First-principles data

Calculations on perovskite-structured PbTiO₃ (fully relaxed, space group P4mm, pseudocubic a ≤ b ≤ c, single-domain response at constant strain, 0 K) with PBEsol (remark: the same calculation in r2SCAN+rVV10 missed its lab check; functionals give different forms of the perovskite cell; the cell is polar, so this may be a frozen ferroelectric's response) yield a static relative permittivity along the a axis of 81.5, a static dielectric constant along b of 81.5 and a static permittivity ε_c of 22.5.

Calculations on gaseous GaH2(vinyl) with PBE0-D3(BJ) yield a magnitude of the dipole moment of 0.81 D, a highest occupied molecular orbital (HOMO) energy of -8.04 eV, a calculated E_LUMO − E_HOMO of 6.29 eV, a vibrational zero-point energy of 144.4 kJ mol⁻¹, a S°(298 K) of 297 J/(mol K) and a harmonic wavenumber of the most intense infrared absorption of 1982 cm⁻¹.

With r2SCAN molecular dynamics, we obtain for the recoil ejection of H from the surface of amorphous SiO2 with 4.1 Si-CH3 per nm² (single trajectory, topmost H bonded to 1 surface C atom and given 5.086 eV of kinetic energy along the outward normal, 1.45 nm² supercell, T = 0 K) (remark: a learned potential made the glass) a sphere-integrated magnetic moment on the H after 1.83 fs of 0.00 μB, a sphere-integrated magnetic moment on the H after 4.27 fs of 0.00 μB, a sphere-integrated magnetic moment on the H after 8.17 fs of 0.32 μB, a sphere-integrated magnetic moment on the H after 16.93 fs of 0.37 μB and a sphere-integrated magnetic moment on the H after 31.77 fs of 0.38 μB.

Calculations on the gas-phase reaction GaMe2(OiPr) + HF → GaMeF(OiPr) + CH4 with ωB97M-V//PBE0-D3(BJ) (remark: not checked against measurements; the barrier from the reactants' complex may be much higher) yield a single-step enthalpy of the transition state relative to separated reactants at 298 K of 31.3 kJ mol⁻¹, a one-step Gibbs free energy barrier at 298 K and 1 bar relative to the separated reactants of 76 kJ mol⁻¹, a one-step Gibbs free energy barrier at 500 K and 1 bar relative to the separated reactants of 106 kJ mol⁻¹ and a one-step Gibbs free energy barrier at 700 K and 1 bar relative to the separated reactants of 136 kJ mol⁻¹.

Calculations on polar Pca2₁ ZrO₂ containing Ba on 3.12% of cation sites together with compensating O-site vacancies on 1.56% of O sites (epitaxially strained to the (001) plane of the polar phase at +2% biaxial strain, in its own lowest-energy orientation, single Zr₃₁BaO₆₃ SQS) with r2SCAN+rVV10 yield a mean Bader net atomic charge on barium of 1.54 e, a mean Bader net atomic charge on zirconium of 2.68 e and a mean Bader net atomic charge on oxygen of -1.34 e.

Calculations on [CrO₂F(OH)] in aqueous solution (singlet tetrahedral complex) with ωB97M-V/SMD//B3LYP-D4 with no outer waters yield a WBI of the Cr-F bond of 0.64, a smallest Cr–O(oxo) WBI of 1.83, a largest Wiberg index of the Cr–oxido bonds of 1.85 and a bond order between chromium and coordinated OH⁻ from Wiberg analysis of 0.94.

Calculations on P trapped at a vacancy in Rh [Fm3̄m, no. 225] (P neighboring 12 Rh, incl. vacancy formation, μ_P from P2(g)) with RPBE on rescaled r2SCAN geometries (remark: not checked against measurements) yield an energy of solution ΔE_sol (ZPE not included) of -0.86 eV.

Calculations on an aluminum-on-nitrogen substitution (AlN) in Ti₂N [P4₂/mnm, no. 136] (element-rich limits at μ_i = μ_i(pure element) or where a vacancy formation energy reaches zero, other compounds neglected) with optB86b-vdW on r2SCAN geometries (remark: not checked against measurements) yield a heat of solution of bulk aluminum at the Ti-rich limit of 3.39 eV and a heat of solution of bulk aluminum at the N-rich limit of 7.74 eV.